Compound; Space group; Case; Functional; E_f [eV per atom]
MgTa2N4; I-42d; -; B3LYP; -1.21
orthorhombic ZnCo2HfO6; Pna21, No. 33; nonmagnetic calculation; r²SCAN+U; -1.98
tetragonal Cu3AsP; I4mm, No. 107; -; r²SCAN+rVV10; 0.04
rhombohedral V12Cu3Ga4AlN4; R3, No. 146; -; GGA-PBEsol; -0.73
monoclinic Zr2SiSe6; P21/c, No. 14; -; r²SCAN+rVV10; -1.21
monoclinic Nd(CO3)2; C2/c, No. 15; -; r²SCAN; -2.00
monoclinic NiIn4C2; C2/m, No. 12; -; r²SCAN+rVV10; -0.04
In2GeS5; P-1; -; r²SCAN+rVV10; -0.58